First-principles data

LAK ΔSCF on r²SCAN geometries run on amorphous HfO2 between Ti3AlC(001) electrodes, Ti atom (bonded to 1 N at 2.01 Å, 1 O at 2.01 Å, 1 C at 2.08 Å and 2 Al at 2.89 to 3.11 Å; bonded to the added N; in the electrode's outer plane) at interstitial N (0.3 Å outside the electrode's outer plane) in a stack (remark: atoms' shifts narrowly missed their lab check; one small model of the interface; the stack's own moments are left out) finished: core-level Ti 2p3/2 binding energy (from the Fermi level, calibrated to one measured line) = 454.79 eV, core-level Ti 2p binding-energy shift (relative to the mean line inside the electrode without the defect) = 0.62 eV
r²SCAN ΔSCF on r²SCAN+rVV10 geometries run on clean C54-TiSi2(001), surface Ti atom (bonded to 6 Si, and to N, O and C of the adsorbate; level with the adsorbate-free surface's top heavy atom) beside reacted Co(CO)3(NO) (split into C3CoO3 (on Si and Ti), N (on Si and Ti) and O (on Si and Ti)), θ = 0.64 nm⁻² (remark: its lab check passed, but had no case like this; the thin slab distorts; the surface is metastable, as it has a lower form; its calibration, in a metal, may not carry over; other products may be lower) finished: core-level Ti 2p3/2 binding energy (from the Fermi level, calibrated to one measured line) = 454.08 eV
r²SCAN ΔSCF on r²SCAN+rVV10 geometries run on bare, unpassivated (100) TiN, surface Ti atom (bonded to 5 N, and to O of the adsorbate; 0.1 Å below the adsorbate-free surface's top heavy atom; one of 2 alike) beside intact adsorbed RuCpEt(CO)2, θ = 0.86 nm⁻² (remark: its lab check passed, but had no case like this; its calibration, in a metal, may not carry over) finished: core-level Ti 2p3/2 binding energy (from the Fermi level, calibrated to one measured line) = 454.97 eV
PBEsol ΔSCF on r²SCAN+rVV10 geometries run on bare Ti(0001), surface Ti atom (bonded to 9 Ti, and to O of the adsorbate; level with the adsorbate-free surface's top heavy atom; one of 6 alike) beside reacted RuO4 (split into ORu (on Ti) and 3 × O (on Ti)), coverage 0.84 per nm² (remark: its lab check passed, but had no case like this; other products may be lower) finished: core-level Ti 2p3/2 binding energy (from the Fermi level, calibrated to one measured line) = 453.88 eV, core-level Ti 2p3/2 binding-energy shift (relative to the substrate's own line) = 0.14 eV